{"compound": "Hg2 S1 Se1", "space_group": "R3m", "system": "R3m ordering, 50% unlike pairs", "method": "DFT (PBEsol)", "mean atomic volume [Å³ per atom]": 27.2}
{"compound": "Ba1 O4 Tl2", "space_group": "Cmcm", "method": "vdW-DF-cx", "DOS within ~0.4 eV of E_F [states/eV per atom]": 0.302}
{"compound": "Al3 Hf1 Pd4", "space_group": "R-3m", "method": "MS-B86bl", "remark": "doubtful: it includes the strain energy of another functional's geometry", "E_f [eV atom⁻¹]": -0.90}
{"compound": "C1 Se2", "space_group": "R-3m", "method": "rVV10", "computed smallest direct gap [eV]": 2.016}
{"compound": "Ga2CrTeO8", "space_group": "Cmmm", "method": "PET-OMat-S (machine-learned potential)", "remark": "without LO-TO splitting", "top zone-centre optical mode [cm^-1]": 753}
{"compound": "ScGaAl2As4", "space_group": "C2/m", "method": "DFT (PBEsol)", "mean atomic volume [Å³ per atom]": 18.9}
{"compound": "Co3 Ni3 Pt2", "space_group": "R-3m", "method": "PBEsol+DMFT", "maximum PM-phase persistent d-shell moment [μB]": 1.789, "largest instantaneous d-electron local moment [μB]": 1.967}
{"compound": "Hg3 La3 Sb4", "space_group": "I-43d", "method": "PET-OMat-S (machine-learned potential)", "remark": "without LO-TO splitting", "top zone-centre optical mode [cm^-1]": 128}
{"compound": "N4 U1 W1", "space_group": "P4/mmm", "method": "DFT (r2SCAN)", "remark": "doubtful", "E_f [eV atom⁻¹]": -0.56}
{"compound": "Cl1 Ge1 H3", "space_group": "Cmc2_1", "system": "biaxially strained by +2% in the (001) plane", "method": "HLE17", "remark": "doubtful", "hole effective mass (harmonic mean over directions) [m₀]": 2.248}
{"compound": "La2InTe", "space_group": "R-3m", "system": "R-3m order", "method": "DFT (r2SCAN)", "computed bandgap [eV]": 0.00}
{"compound": "Au1 Ba1 Ga1 Zn2", "space_group": "I4mm", "method": "MACE-MPA-0 (machine-learned potential)", "bulk modulus K [GPa]": 45}